DFT results

Task: estimate the LDA result for the (101̄0) surface plane of scandium titanium tin nitride (ScTiSnN) in P6₃mc, hexagonal (film thickness 13.7 Å).
Answer: work function 3.1 eV

Q: What does r2SCAN give for a slab cut parallel to the (101̄0) plane of Zr-Ni-Au-Al compound ZrNiAuAl (about 11 Å thick, with zinc in place of the outermost gold)?
A: The work function is 3.6 eV.

Task: estimate the HSE12s result for the (112̄0) surface plane of Co-Ag-Cu compound Co₂Ag₃Cu in P3m1, trigonal (film thickness 4.0 Å) (remark: doubtful: the cells may be in different spin or electronic states, so their differences needn't come from the stated change).
Answer: work function 3.9 eV

Task: estimate the MS-B86bl result for the (100) surface of TaGa2Al in I4/mmm (15.2 Å film).
Answer: work function 4.2 eV

Q: What does r²SCAN+D3(BJ) give for a sheet of Hf2TaS4Se2 in C2/m (2 layers)?
A: The work function is 5.2 eV.

Task: estimate the PBEsol result for the (010) surface plane of Ni-Ag-Sn-Bi compound Ni₃AgSn₂Bi in Cm, monoclinic (film thickness 8.3 Å).
Answer: work function 4.4 eV

Q: What does r²SCAN+D3(BJ)-ATM+SOC give for the (100) surface of Zr3Nb2N5 in C2/m (9.2 Å film)?
A: The work function is 4.4 eV.

Task: estimate the r2SCAN result for the (11-20) surface of La2PtPd in R-3m (4.2 Å film).
Answer: work function 3.2 eV

Q: What does r2SCAN give for the (110) surface plane of Ir-Co-Al compound Ir₄CoAl₅ in P4/mmm, tetragonal (film thickness 8.4 Å) (remark: doubtful)?
A: The work function is 5.1 eV.

Q: What does r2SCAN give for the L12 CrPt₃ (311) surface (film thickness 7.0 Å)?
A: The work function is 5.2 eV.

Q: What does PBEsol give for the (001) surface plane of Rh-In compound RhIn₄ in P4/mmm, tetragonal (film thickness 6.0 Å)?
A: The work function is 4.2 eV.

Task: estimate the HISS result for the (100) surface plane of Mg-La-Y compound MgLa₂Y in C2/m, monoclinic (film thickness 10.5 Å).
Answer: work function 3.0 eV